DFT-r2SCAN predicts that monoclinic Ho$_{3}$Fe$_{2}$Ge$_{4}$ [No. 12] has a D$_{calc}$ of 8.72 g/cm³, an energy above the lowest-energy combination of other phases of 35 meV atom⁻¹ and a density of states at the Fermi level of 0.44 per eV per atom.